DFT results

1. rutile TiO₂, diffusion of the Al_Ti-V_Ti complex, q=-5: r²SCAN (remark: The guest and the vacancy have formal charges of one sign, so they may repel, and be kept together only by the definition; this method missed its lab check) migration barrier (in all three dimensions) 1.70 eV
2. monoclinic CaAl₂SiO₆ (space group Cc), V_Si defect, at the defect's most favorable μ limit: r2SCAN with HSE06 band edges (remark: further charges may be stable) formation energy with Fermi level at valence band top (charge -4) 16.93 eV
3. bixbyite In₂O₃ (space group Ia3̄), F_O defect, at the defect's most favorable μ limit: r2SCAN with HSE06 band edges (remark: Its formation energy is below zero at every Fermi level, so either the crystal takes up this defect in bulk, or a competing phase that would limit it isn't listed) formation energy with Fermi level at valence band top (charge +1) -2.84 eV, formation energy with Fermi level at valence band top (charge 0) -0.27 eV
4. L21 ScNi₂Al, (100) slab, outermost layer 2 Ni, subsurface ScAl: r²SCAN work function 4.54 eV
5. monoclinic Cu₂CdGeTe₂S₂ (space group C2), In_Cd defect: DD-RSH-CAM transition level above valence band (+1/0) 1.35 eV, transition level below conduction band (+1/0) 0.00 eV
6. HfₓTi₁₋ₓS₃ (x = 0.5) (space group P2₁/m), random solid solution: HSE06 gaps to the conduction edge at other points (near k = (0.2, 0, −0.05)) 1.69 eV, gaps to the conduction edge at other points (zone-boundary point k = (0.5, 0, −0.5)) 1.88 eV, gaps to the conduction edge at other points (zone-boundary point k = (0.5, 0, 0)) 1.90 eV
7. orthorhombic FeS₂: r²SCAN formation energy -0.52 eV per atom [lab value: formation enthalpy -169.4 kJ/mol (marcasite, 298 K)]
8. ScGdO₃ (space group Ia3̄), random solid solution: HSE06 calculated band gap 5.50 eV
9. tetragonal CuZn₂GaS₄ (space group I4̄2m): r²SCAN formation energy -0.84 eV per atom
10. monoclinic Ba₃Bi₂(PO₄)₄ (space group C2/c), (100) slab, outermost layer Ba, subsurface O: r²SCAN tensile surface stress averaged over directions -0.6 N/m
11. tetragonal SrCu₂O₂ (space group I4₁/amd), self-trapped electron polaron: r²SCAN (remark: no self-trapped carrier was found) trapping energy 0.00 eV
12. alpha-quartz SiO2 (space group P3221), C on Si's site next to S on O's site: HSE06 (remark: C_Si–S_O can rearrange into a lower defect) transition level above valence band (+1/0) 2.00 eV, transition level below conduction band (+1/0) 5.78 eV, transition level above valence band (0/-1) 7.24 eV, transition level below conduction band (0/-1) 0.55 eV
13. BiInO3 (space group Pna21), interstitial In, in the growth that favours it most: r2SCAN with HSE06 band edges (remark: further charges may be stable) formation energy with Fermi level in mid gap 4.46 eV
14. tetragonal Cd₂GeSiP₄ (space group I4̄), As_Si defect: r2SCAN with HSE06 band edges emission width at 300 K (hole capture at charge 0) 0.26 eV
15. monoclinic GaAl₂As₃ (space group Cc), Asᵢ defect: r2SCAN with HSE06 band edges (remark: further charges may be stable) transition level above valence band (+3/+1) 0.10 eV, transition level below conduction band (+3/+1) 1.98 eV, transition level above valence band (0/-1) 1.09 eV, transition level below conduction band (0/-1) 0.99 eV
16. kyanite-type Al₂GeO₅ (space group P1̄), (001) slab, outermost layer 2 O, subsurface Al: r²SCAN surface energy 1.20 J/m²
17. NaBa4Sb3O12 (space group Im-3m), Mn on Sb's site: HSE06 transition level above valence band (+1/0) 0.48 eV, transition level below conduction band (+1/0) 3.10 eV, transition level above valence band (0/-1) 1.21 eV, transition level below conduction band (0/-1) 2.37 eV, transition level above valence band (-1/-2) 1.76 eV, transition level below conduction band (-1/-2) 1.82 eV
18. Sr2ScGaO5 (space group Ima2), Sr on Sc's site: r2SCAN with HSE06 band edges (remark: further charges may be stable) transition level above valence band (0/-1) 1.09 eV, transition level below conduction band (0/-1) 3.42 eV
19. Dy2O3 (space group Ia-3), Sn on Dy's site, site 8a at 0 0 0: DD-RSH-CAM (remark: 4f levels left out) transition level above valence band (+1/-1) 4.98 eV, transition level below conduction band (+1/-1) 1.93 eV
20. orthorhombic Ca₂Al₂Sn₂O₉ (space group Pbcn), Si_Al defect: r2SCAN with HSE06 band edges (remark: further charges may be stable) unpaired electrons (charge +1) 0.00, unpaired electrons (charge 0) 1
21. cubic Ba₃MgO (space group Pm3̄m), (110) slab, outermost layer a half-occupied layer of Ba, subsurface BaMgO: r2SCAN+rVV10 tensile surface stress averaged over directions 0.1 N/m
22. Rb2PtCl6 (space group Fm-3m), S on Cl's site: r2SCAN+rVV10 with HSE06 band edges emission width at 300 K (hole capture at charge -1) 0.36 eV
23. orthorhombic ScZrCo₂Al (space group Imm2), (101) slab, outermost layer a half-occupied layer of Al, subsurface Sc: r²SCAN work function 3.49 eV
24. Ni₂.₂₅Fe₀.₇₅Ge (space group Pm3̄m), random solid solution: r²SCAN volume 11.4 Å³ per atom